DFT results

With HSE, we obtain for monoclinic Fr4Na3AgS4 (C2/m) an average electron effective mass of 0.31 m₀.
Calculations on monoclinic Al2Si2S5O (Cm) with BEEF-vdW (remark: doubtful) yield an average electron effective mass of 0.61 m₀.
With r²SCAN, we obtain for trigonal RbScHgBr6 (P312) an average electron effective mass of 0.78 m₀.
Calculations on monoclinic Zn5CdS2SeTe3 (Cm) with r²SCAN yield an average electron effective mass of 0.14 m₀.
Calculations on orthorhombic ordered Cu2ZnSn0.5Ge0.5Se4 (Amm2) with LAK (remark: doubtful: the gap is so narrow that the bands may be inverted) yield an average electron effective mass of 0.07 m₀.
With GLLB-SC, we obtain for monoclinic ordered SrPb2Te1.5Se1.5 (C2/m) an average electron effective mass of 0.22 m₀.
With GGA-PBEsol, we obtain for monoclinic ordered Mg0.75Zn0.25S0.75Te0.25 (Pm) an average electron effective mass of 0.22 m₀.
With rev-vdW-DF2, we obtain for a sheet of ZrSHCl (R3m) (2 layers) an average electron effective mass of 2.67 m₀.
Calculations on monoclinic InSbS (Cm) with HSE06+D3 yield an average electron effective mass of 0.21 m₀.
Calculations on cubic MgBeC (F-43m) with WC yield an average electron effective mass of 0.28 m₀.
Calculations on triclinic ZnAl2SeTe3 (P1) with GGA-PBEsol yield an average electron effective mass of 0.20 m₀.
With r2SCAN+rVV10, we obtain for Cs3Bi3S3TeSe2 (Cm) an average electron effective mass of 0.22 m₀.
With AM05, we obtain for monoclinic BeMg2SeS2 (Cm) (remark: doubtful) an average electron effective mass of 0.43 m₀.
With HSE, we obtain for tetragonal InPO4 (I-4) an average electron effective mass of 0.59 m₀.
With GGA-PBEsol, we obtain for monoclinic Ba2Bi2O2Te3 (C2/m) (remark: doubtful) an average electron effective mass of 0.23 m₀.
With r2SCAN+D3(BJ), we obtain for a two-dimensional crystal of rhombohedral ZrBrCl (R3m) (1 monolayer) an average electron effective mass of 0.93 m₀.
With r²SCAN, we obtain for rhombohedral ordered MgHf0.25Zr0.25Ti0.5O3 (R3) an average electron effective mass of 4.90 m₀.
With r²SCAN, we obtain for cubic B4As3P (P-43m) an average electron effective mass of 0.30 m₀.
With HSE, we obtain for monoclinic ordered Mg0.25Zn0.75Se0.5Te0.25S0.25 (Cm) an average electron effective mass of 0.17 m₀.
Calculations on Cs3KAg2SbAs (Pm) with r²SCAN (remark: doubtful) yield an average electron effective mass of 0.51 m₀.
Calculations on orthorhombic ordered Ba0.5Sr0.5CaSn (Pmn2_1) with r²SCAN yield an average electron effective mass of 0.25 m₀.
With HISS, we obtain for trigonal SrVZnF6 (P312) an average electron effective mass of 0.56 m₀.
With WC, we obtain for BaCaCdSb2 (Cmc21) an average electron effective mass of 0.25 m₀.
Calculations on monoclinic MgAg2SiSSe3 (Cm) with N12-SX yield an average electron effective mass of 0.20 m₀.